Simulation summary

Q: What does r2SCAN+rVV10 give for CF2 adsorbed on bare amorphous HfO2 (coverage 0.84 per nm², intact) (remark: one small patch, and a learned potential made the glass; at best metastable, as a reacted form is lower in r2SCAN+rVV10)?
A: The shortest C(adsorbate)-Hf(surface) bond length is 2.40 Å, the shortest C(adsorbate)-O(surface) bond length is 1.44 Å and the largest change in C–F bond distance upon adsorption is 0.082 Å.

Q: What does rev-vdW-DF2 give for adsorbed cyclic C(CH₃)CH₂CH₂CHCH on the HfN(100) surface exposing both Hf and N?
A: The shortest adsorbate-to-substrate C–Hf bond distance is 2.41 Å and the longest C-C bond length in the adsorbate is 1.56 Å.